Y6SbTe3S2 [C2/m], (010) surface, 6.2 Å film; PBEsol; work function: 2.78 eV